DFT results

HSE06 gives lithium orthoarsenate [Pmn21, #31] a computed lowest direct bandgap of 6.67 eV, a theoretical density of 3.18 g cm⁻³ and a decomposition energy (negative if stable) of -143 meV per atom. Measurements on it find a density of 3.07 g/cm³ (orthorhombic, 288 K).

HSE06 gives sodium ozonide [Imm2, #44] a computed lowest direct bandgap of 3.46 eV.

r2SCAN gives Cu2CdSiTeSe3 [Cm] a computed lowest direct bandgap of 0.69 eV.

r2SCAN+U gives TmCrO4 [I41/amd] (remark: 4f levels left out) a computed lowest direct bandgap of 0.63 eV and a computed electronic band gap Eg with SOC included of 0.36 eV.

HSE06 predicts that MgZnSe2 [P-4m2] has a computed lowest direct bandgap of 2.94 eV and a computed electronic band gap Eg with SOC included of 2.80 eV.

HSE06 predicts that Mg3ZnS4 [P-43m] has a computed lowest direct bandgap of 4.08 eV, a theoretical density of 2.51 g cm⁻³ and a decomposition energy (negative if stable) of 25 meV per atom.

HSE06 gives KTb2CuTe4 [Cmcm, #63] (remark: 4f levels left out) a computed lowest direct bandgap of 1.53 eV.

HSE06 predicts that InGaAl2O6 [C2/c, #15] has a computed lowest direct bandgap of 3.54 eV and a computed electronic band gap Eg with SOC included of 3.54 eV.